Calculated properties

Ir3RhP8 [No. 1] by GW (G0W0 from r²SCAN) => E_onset (α = 10 μm⁻¹) 2.190 eV, 589 nm reflectivity 41.71 %, optical constant n at 589 nm 4.625, imaginary refractive index (589 nm) 0.307, optical constant n at 193 nm 2.240, imaginary refractive index (193 nm) 2.655
RuCo4Al5 [No. 123] by DFT-PBEsol => density of states within about 0.2 eV of the Fermi energy 0.387 states/eV per atom, shear modulus (VRH average) 124.8 GPa, modulus of elasticity (Hill average) 309.3 GPa, elastic stiffness coefficient c11 324.5 GPa, elastic stiffness coefficient c12 131.0 GPa, elastic stiffness coefficient c13 130.6 GPa
Ca2AgGa6Sn [C222], Ti substituting for Ca, 1 in 6 by DFT-PBEsol => density of states within about 0.4 eV of the Fermi energy 0.367 states/eV per atom
Sc2SbO2 [No. 139], Mo dopant on a Sb site (Mo_Sb), substitution level 1/5 by DFT-r2SCAN => density of states within about 0.4 eV of the Fermi energy 0.177 states/eV per atom, spin polarisation near the Fermi level 21.90 %, total magnetization of the cell 2.127 μB, highest spin magnetic moment among all atomic sites 1.854 μB
InAlBSb3 [Imm2], neutral In vacancy, 30-atom cell, from the pure elements by DFT-r2SCAN => energy of formation 0.90 eV
AlB2PAs2 [Imm2], (100) surface, 7.0 Å film by SCAN (remark: doubtful: it includes the strain energy of another functional's geometry) => surface energy per unit area 1.12 J m-2
Ti2SiAsTe2, isolated sheet by DFT (LDA) => workfunction 4.90 eV
Ir8Ni [I4/mmm] by DFT-PBEsol => calculated VBM–CBM gap 0.00 eV